{"compound": "Li2EuBe2Si2", "space_group": "R-3m", "method": "r2SCAN+rVV10", "bulk modulus K [GPa]": 57}